Simulation summary

Calculations on interstitial oxygen (O_i) in ordered Ga0.25Al0.75P in P-43m (ordered alloy) with HSE yield a distance from the O atom to its nearest neighbour, P (charge 0) of 1.60 Å and a distance from the O atom to its nearest neighbour, Al (charge -2) of 1.84 Å. Calculations on interstitial Li atom at the P-type core of a perfect 60-degree dislocation in InP in F-43m (Burgers vector 1/2⟨110⟩, line along ⟨110⟩, glide plane (111), core structure: glide set, with a 5/7 ring and a single period, one defect per 16.7 Å of line) with r²SCAN (remark: this method missed its lab check in Si; includes the potential of a charged line, which depends on the cell) yield a binding energy to the dislocation (positive if they attract, Fermi level 0.53 eV above the valence band) of 0.53 eV and a binding energy to the dislocation (positive if they attract, Fermi level 0.89 eV above the valence band) of 0.53 eV. Calculations on the reaction TiCpCl3* → TiCpCl2* + Cl* on Si-terminated C49-TiSi2(021) (axes a < c < b) with optB88-vdW//rev-vdW-DF2 (remark: the same calculation in rev-vdW-DF2 missed its lab check; an adsorbed state has a lower form, perhaps behind a barrier; DFT didn't follow the whole path) yield an activation barrier from the adsorbed reactant of 0.16 eV. With r²SCAN, we obtain for the substitutionally Zn-doped Σ5 (310)[001] symmetric tilt GB in fcc Cu (uniaxial tensile strain along the GB normal at 0 K with fixed transverse dimensions, one zinc atom per 0.20 nm² of GB, bicrystal of 40 sites, 3.6 Å wide at its narrowest, 12 Å between GBs, strain measured from the undoped bicrystal's length) a distance between the Cu-Zn neighbours that the load stretches most (at 0% strain) of 2.92 Å and a radius of the largest void, to the nearest nucleus (at 0% strain) of 2.0 Å. With LAK with a full core hole on r2SCAN geometries, we obtain for an O atom (neighbours Ga at 1.82 Å (which has 4 O), In at 2.10 Å (5 O), In at 2.17 Å (6 O)) in amorphous In-Ga-Zn-O (In:Ga:Zn = 2:1:1) (quenched sample no. 5, free of defects, convolved with a 1 eV broadening function, energies calibrated on the observed peak of ZnO) (remark: not checked against measurements; a learned potential made the glass) a peak cross-section of the O K-edge absorption (1st of 2 peaks) of 1.26 Mb and a peak cross-section of the O K-edge absorption (2nd of 2 peaks) of 0.82 Mb. Calculations on a manganese-for-zirconium substitution (Mn_Zr) in monoclinic ZrO2 (charge -1, spin 2, about C1 symmetry, nucleus: O with 2 Zr at 2.00 to 2.08 Å and 1 Mn at 2.18 Å, 2.18 Å from the atom with the most spin) with HSE yield a net p spin on the atom (in its PAW sphere) of 0.037 electrons. With r2SCAN with HSE06 band edges, we obtain for vanadium (V, which isn't a vacancy) on Ti's site in tetragonal PbTiO3 in P4mm (remark: less sure for a partly filled d or f shell; the host's gap is unsure; this method missed its lab check) a transition level above valence band (+1/0) of 1.44 eV and a transition level below conduction band (+1/0) of 1.61 eV. With ωB97M(2) with measured sublimation enthalpies, we obtain for the reaction Ru(hfac)2(CO)2(g) + 3 O2(g) + 10/3 NH3(g) → Ru(s) + 12 CO(g) + 5/3 N2(g) + 12 HF(g) (hfac: hexafluoroacetylacetonate) (remark: the same calculation in ωB97M-V missed its lab check) a reaction enthalpy at 298 K of -8.36 eV. With DD-PBE0 on HSE06 geometries, we obtain for the aluminum–hydrogen complex (Al_Hf–H_i) in ordered Hf0.5Zr0.5O2 in Pc (polar orthorhombic phase, Hf and Zr in alternate (001) planes, charge -1, spin 1/2, about C1 symmetry, nucleus: Zr with 7 O at 2.06 to 2.48 Å, with the most spin) (remark: hardly checked against measurements for such a metal; this charge is never the stable one; the orbital term is left out, and may be large; the isotropic part lacks core polarization) an axial ⁹¹Zr hyperfine coupling b (A∥ = a + 2b) of -17.1 MHz. Calculations on aqueous [AsO3(C6H5O2)]²⁻ (tetrahedral, singlet, ligand bound by 1 phenolic O, protonated at phenolic O; ligand, in any protonation state: catecholate) with B3LYP-D4/C-PCM with 12 explicit outer waters yield a mean bond length from As to the ligand's phenolic O of 1.832 Å, a mean bond length from As to oxo of 1.682 Å, a number of hydrogen bonds donated to the outer waters of 0.00 and a number of hydrogen bonds accepted from the outer waters of 8. With HSE06 on r2SCAN geometries, we obtain for an In atom (neighbours O at 2.07, 2.12, 2.15, 2.24 and 2.36 Å; nearest metal Ga at 2.97 Å; 2.45 Å from the defect) at an O vacancy holding one H (charge 0; as H on metal; the missing O was bonded to 2 In and 2 Ga; nearest metals In at 1.8 Å, Ga at 2.1 Å, In at 2.5 Å, Ga at 2.9 Å and In at 3.0 Å) in amorphous In-Ga-O with In:Ga = 2:1 (remark: not checked against measurements; a learned potential made the glass; it may ionize in a larger cell; this method's Ga and In couplings were 30 to 70% too small in two measured radicals; the isotropic part lacks core polarization; this form is never the stable one in HSE06) an isotropic ¹¹⁵In hyperfine coupling of 1130 MHz, a principal ¹¹⁵In hyperfine value (smallest in size) of 1072 MHz, a principal ¹¹⁵In hyperfine value (middle in size) of 1074 MHz and a principal ¹¹⁵In hyperfine value (largest in size) of 1244 MHz. With r²SCAN, we obtain for W on Hf's site next to a vacancy of O in monoclinic HfO2 in P21/c (on the O site with 3 Hf neighbours at a mean 2.08 Å, net spin 2 μB at charge +2 and 1 μB at charge +1, in a metastable form at charge +2 and +1) (remark: such values missed their lab check) an emission width at 0 K (electron capture at charge +2) of 0.44 eV. Calculations on interstitial boron (B_i) in Ta4N5 in I4/m (most favorable B site, 3-fold coordinated by N, μ_B = μ(α-rhombohedral B)) with RPBE on rescaled r2SCAN geometries (remark: not checked against measurements) yield a solution energy (without zero-point energy) of 2.96 eV. Calculations on a single Co adatom on the Ta_0.75Pb_0.25 top layer of Ta(110) with r2SCAN+rVV10 (remark: functionals disagree on its spin; the added element's arrangement is assumed) yield a distance to the nearest Ta atom (at the easiest hop's saddle) of 2.36 Å, a height above the clean surface's outermost atom (at the easiest hop's saddle) of 1.43 Å, a Bader charge (at the easiest hop's saddle) of -0.15 e and a magnitude of its Hirshfeld spin moment (at the easiest hop's saddle) of 2.03 μB. Calculations on the reaction Si-O + H2S → Si-SH + H-O of one molecule with one Si-O bond in F-doped silicon oxide (SiOF) with 7 at.% F (amorphous Si36F8O68 model) (at one 1.62 Å bond picked for a low transition state, with the attacked Si bonded to 1 F and 3 O, and the leaving O to 2 Si at an angle of 122° to the bond, in the product) with r2SCAN+rVV10 (remark: the glass is a bond-switching model) yield a Bader charge of the attacked Si of 3.13 e, a Bader charge of the leaving O of -1.47 e, a Bader charge of the molecule's S of -0.62 e and a Bader charge of the transferred H of 0.67 e. Calculations on a rhenium-for-aluminum substitution (Re_Al) in ordered Ga0.125Al0.875N in Cm (ordered alloy, Wyckoff position 4b coordinated by 4 N atoms at 1.89 Å on average, using elemental reservoirs) with HSE (remark: a hybrid suits this metal reservoir poorly; not checked against measurements) yield a formation energy with Fermi level at valence band top (charge 0) of 7.01 eV, a formation energy with Fermi level at valence band top (charge -1) of 11.34 eV and a formation energy with Fermi level at valence band top (charge -2) of 16.23 eV. With PBEsol ΔSCF on r2SCAN+rVV10 geometries, we obtain for an O atom (in a molecule with no bond to the surface; bonded to C; accepting 2 H bonds from O) of intact adsorbed butanal on α-Al2O3 (0001) (hydroxylated, bridging OH: 15.3 nm⁻²) (areal coverage of 0.73 per square nanometer) (remark: not checked against measurements; less sure, as electrons probably drifted into a level that the hole pulls down) a core-level O 1s binding-energy shift (relative to O bonded to C in gaseous butanal) of -1.59 eV. Calculations on He trapped at a vacancy of Rh in RhSi in Pnma (He next to 6 Si and 4 Rh) with r²SCAN yield a vibrational energy ħω of He in the fixed host (lowest of three modes) of 51 meV, a vibrational energy ħω of He in the fixed host (middle of three modes) of 70 meV and a vibrational energy ħω of He in the fixed host (highest of three modes) of 80 meV. With r2SCAN+rVV10 on rescaled r2SCAN geometries, we obtain for Cl trapped at a vacancy of C in Ti2CN in I41/amd (remark: not checked against measurements; the lowest interstitial has a host atom off its site, which may take a high barrier to reach; in the undisturbed crystal it would dissolve less, bind to vacancies much more strongly and perhaps move faster; the small cell strains the interstitial, raising its energy; the lone vacancy reconstructs, with one N atom moved from its own site to a site of C) a log10 of the vacancies per host atom needed to trap half of the Cl (100 °C) of -83.9, a log10 of the vacancies per host atom needed to trap half of the Cl (400 °C) of -46.3 and a log10 of the vacancies per host atom needed to trap half of the Cl (800 °C) of -28.9. Calculations on intermediate 2 for HF2⁻/NH4⁺ cleavage of the Hf–O bond in Hf(OH)3–OHf(OH)3, a cluster model of HfO2, in water (3 further explicit waters, etchant at 1 mol/L, its parts already together, a path on which the metal first binds the new group; at this point: with the bond whole and a new group other than water on the metal) with ωB97M-V/SMD//B3LYP-D4 yield a Hf-O Wiberg bond order (bond to the leaving group) of 0.43, an intrinsic atomic orbital charge on the central Hf of 1.75 e and an intrinsic atomic orbital charge on the leaving O of -0.81 e. Calculations on the reaction Cu(CH3)* → Cu vacancy + Cu(CH3)(g) at a top Cu atom (originally bonded to 3 Cl) on CuCl surface with (110) orientation (1.60 nm² supercell) with RPBE//r2SCAN+rVV10 (remark: not checked against measurements; the whole slab distorted, so it may not be the real surface) yield a desorption energy of the etch product of 1.09 eV. With RPBE on rescaled rev-vdW-DF2 geometries, we obtain for hafnium replacing one host atom in the outermost plane of the molybdenum (100) surface (remark: the same calculation in rev-vdW-DF2 missed its lab check on pure metals) a substitution energy (Hf taken from solid Hf, Mo returned to solid Mo) of -1.05 eV and a segregation energy (from the like site 4.6 Å deep, negative if this site is favored) of -1.05 eV. Calculations on SiH3SiHSiH3* on Cl-precovered Ni-terminated δ-Ni2Si(100) (cell axes ordered b < a < c, 5.7 Cl per nm²) (supercell area of 1.05 nm²) with RPBE//rev-vdW-DF2 (remark: the same calculation in rev-vdW-DF2 missed its lab check on clean surfaces) yield a formation energy (against SiH4(g) and H2(g)) of -0.03 eV. With r2SCAN+rVV10//rev-vdW-DF2, we obtain for adsorbed SiH2I on iPr-amd-precovered (1.3 nm⁻²) Ni/Si-terminated NiSi(111) (1.54 nm² cell, iPr-amd: N,N'-diisopropylacetamidinate) (remark: the same calculation in rev-vdW-DF2 missed its lab check on clean surfaces; the clean surface's cell may differ in width) a change in adsorption energy from the clean surface (positive if weaker) of 0.13 eV.